Computed values

Crystal, Space group, System, Theory, Remark, Ionization potential [eV]
monoclinic Sb6SSe3Te5, Cm, "2D slab, layer count 2", HSE06+D3, doubtful, 5.12
orthorhombic AlB2PAs2, Imm2, "(100) slab, film thickness 8.8 Å", DFT-r2SCAN, -, 5.60
monoclinic NbBa2Li3N4, C2/c, "(001) slab, film thickness 9.6 Å", DFT-r2SCAN, -, 3.06
orthorhombic In3As2Sb, Cmc21, "(110) slab, film thickness 13.0 Å", DFT-PBEsol, -, 4.82